{"formula": "Ru(acac)2(CO)2 adsorbed on Al-terminated RuAl(100)", "case": "acac: acetylacetonate", "xc": "detailed balance with unit sticking on r2SCAN+rVV10//rev-vdW-DF2", "remark": "the same calculation in rev-vdW-DF2 missed its lab check on binding energies", "log10 of the desorption rate constant in s⁻¹ at 200 °C": -27.0, "log10 of the desorption rate constant in s⁻¹ at 300 °C": -18.7, "log10 of the desorption rate constant in s⁻¹ at 400 °C": -12.9}
{"formula": "CH3N(CH3)CH2CHCH2 adsorbed on Al-terminated Ni2Al3(10-11)", "xc": "detailed balance with unit sticking on rev-vdW-DF2", "remark": "this method missed its lab check on binding energies", "log10 of the desorption rate constant in s⁻¹ at 200 °C": -7.5, "log10 of the desorption rate constant in s⁻¹ at 300 °C": -2.7, "log10 of the desorption rate constant in s⁻¹ at 400 °C": 0.6}